Computed values

DFT-LDA run on rutile SnO2 (P42/mnm), +4.5% shear, axes [100] and [001] finished: elastic strain energy = 7.135 meV/atom, shear stress component = 4.309 GPa
r2SCAN meta-GGA run on GaNbO4 (C2/m), +1.5% biaxial strain in the (001) plane, other dimensions held finished: elastic strain energy = 7.445 meV/atom, mean in-plane stress σ∥ (positive = tensile) = 6.152 GPa
DFT (PBEsol) run on Al2Ga2As3Sb (C2), (001) plane strained biaxially by -1% finished: elastic strain energy = 1.860 meV/atom, mean in-plane stress σ∥ (positive = tensile) = -1.244 GPa
PET-OMAD-S (machine-learned potential) run on In4N2PAs (I-4), (001) plane strained biaxially by +1.5% finished: elastic strain energy = 2.560 meV/atom, mean in-plane stress σ∥ (positive = tensile) = 1.375 GPa
DFT (PBEsol) run on In2CuAgTe4 (I-42m), (001) plane strained biaxially by -1% finished: elastic strain energy = 0.987 meV/atom, mean in-plane stress σ∥ (positive = tensile) = -0.511 GPa
DFT (PBEsol) run on GaZn2AgSe4 (I-42m), +1.2% strain applied along the [110] axis finished: elastic strain energy = 0.694 meV/atom, uniaxial stress σ (positive in tension) = 0.795 GPa
r2SCAN+D3(BJ) run on AgAcOSe (P4/nmm), (110)-plane biaxial strain: +1.5%, cell clamped out of plane finished: elastic strain energy = 4.603 meV/atom, mean in-plane stress σ∥ (positive = tensile) = 2.254 GPa
r2SCAN+D3(BJ)-ATM run on cubic BaZrO3 (Pm-3m), +1.5% shear strain between [110] and [001] finished: elastic strain energy = 0.952 meV/atom, shear stress component = 1.376 GPa
DFT (PBEsol) run on ThNF (R-3m), (0001)-plane biaxial strain: +2.25%, cell clamped out of plane finished: elastic strain energy = 16.68 meV/atom, mean in-plane stress σ∥ (positive = tensile) = 7.300 GPa
AM05 run on In3BN3P (P3m1), -2% biaxial strain in the (11-20) plane finished: elastic strain energy = 10.39 meV/atom, mean in-plane stress σ∥ (positive = tensile) = -5.598 GPa
DFT (PBEsol) run on BiSbV2O8 (P2), +1.5% biaxial strain in the (100) plane finished: elastic strain energy = 1.179 meV/atom, mean in-plane stress σ∥ (positive = tensile) = 0.754 GPa
MACE-MPA-0 (machine-learned potential) run on B19 VPt (Pmma), -1.6% uniaxial strain along [010] finished: elastic strain energy = 4.433 meV/atom, uniaxial stress σ (positive in tension) = -6.385 GPa
HSE06 hybrid DFT run on PtRuSc2 (P4/mmm), (100)-plane biaxial strain: +3%, cell clamped out of plane finished: elastic strain energy = 33.45 meV/atom, mean in-plane stress σ∥ (positive = tensile) = 9.951 GPa
DFT-LDA run on WCaBa2O6 (C2/m), +2% strain applied along the [001] axis finished: elastic strain energy = 2.920 meV/atom, uniaxial stress σ (positive in tension) = 3.440 GPa
r2SCAN meta-GGA run on Nb2PbO6 (C2/m), (001) plane strained biaxially by +3% finished: elastic strain energy = 15.70 meV/atom, mean in-plane stress σ∥ (positive = tensile) = 5.554 GPa
HSE06 hybrid DFT run on PbO2 (C2/m), +3% strain applied along the [010] axis finished: elastic strain energy = 6.652 meV/atom, uniaxial stress σ (positive in tension) = 4.644 GPa
SOGGA run on Hg2GeSiAs4 (I-4), +2% uniaxial strain along [001], other dimensions held finished: elastic strain energy = 2.471 meV/atom, uniaxial stress σ (positive in tension) = 1.699 GPa
r2SCAN+D3(BJ) run on Ca3SrS4 (P4/mmm), uniaxial strain ∥ [110]: +1.5%, transverse dimensions constant finished: elastic strain energy = 2.199 meV/atom, uniaxial stress σ (positive in tension) = 1.904 GPa
DFT-LDA run on GaO (Imm2), +1% strain applied along the [010] axis finished: elastic strain energy = 0.409 meV/atom, uniaxial stress σ (positive in tension) = 0.877 GPa
HSE06 hybrid DFT run on Ga3In2NAs4 (R3m), (0001) plane strained biaxially by +2% finished: elastic strain energy = 9.094 meV/atom, mean in-plane stress σ∥ (positive = tensile) = 3.131 GPa
DFT (PBEsol) run on In2ScLaO6 (R-3), -0.8% strain applied along the [11-20] axis finished: elastic strain energy = 0.514 meV/atom, uniaxial stress σ (positive in tension) = -1.371 GPa
SevenNet-l3i5 (machine-learned potential) run on Au3Ag2 (C2/m), +2.4% biaxial strain in the (001) plane, other dimensions held finished: elastic strain energy = 14.71 meV/atom, mean in-plane stress σ∥ (positive = tensile) = 5.064 GPa
Stillinger-Weber (force field) run on ZnSe (P3m1), (0001) plane strained biaxially by +2% finished: elastic strain energy = 6.654 meV/atom, mean in-plane stress σ∥ (positive = tensile) = 2.394 GPa
r2SCAN+D3(BJ) run on hexagonal ZnTe (P63mc), (10-10) plane strained biaxially by +0.75% finished: elastic strain energy = 0.967 meV/atom, mean in-plane stress σ∥ (positive = tensile) = 0.731 GPa
DFT (PBEsol) run on Pb5Sn3O12 (P1), (001) plane strained biaxially by +0.5% finished: elastic strain energy = 0.391 meV/atom, mean in-plane stress σ∥ (positive = tensile) = 0.846 GPa
rev-vdW-DF2 run on Sc4TiO8 (C2/m), +1.5% biaxial strain in the (010) plane finished: elastic strain energy = 4.246 meV/atom, mean in-plane stress σ∥ (positive = tensile) = 3.667 GPa
PBEsol+SOC run on AlBPSb (P3m1), (0001) plane strained biaxially by +2% finished: elastic strain energy = 10.08 meV/atom, mean in-plane stress σ∥ (positive = tensile) = 4.058 GPa
rVV10 run on Bi2Sb2SSeTe4 (Cm), uniaxial strain ∥ [001]: +2%, transverse dimensions constant finished: elastic strain energy = 2.833 meV/atom, uniaxial stress σ (positive in tension) = 1.354 GPa
MACE-MPA-0 (machine-learned potential) run on quaternary Heusler MnCoNiSn (F-43m), -0.5% biaxial strain in the (001) plane finished: elastic strain energy = 0.206 meV/atom, mean in-plane stress σ∥ (positive = tensile) = -0.472 GPa
DFT (PBEsol) run on AgCuCdSiTe4 (I-4), -1% biaxial strain in the (110) plane finished: elastic strain energy = 1.516 meV/atom, mean in-plane stress σ∥ (positive = tensile) = -0.846 GPa
MACE-MPA-0 (machine-learned potential) run on CdS (R3m), (0001) plane strained biaxially by +2.25% finished: elastic strain energy = 7.029 meV/atom, mean in-plane stress σ∥ (positive = tensile) = 1.863 GPa
r2SCAN meta-GGA run on Al3PAs2 (Imm2), +1.5% biaxial strain in the (001) plane finished: elastic strain energy = 3.792 meV/atom, mean in-plane stress σ∥ (positive = tensile) = 1.813 GPa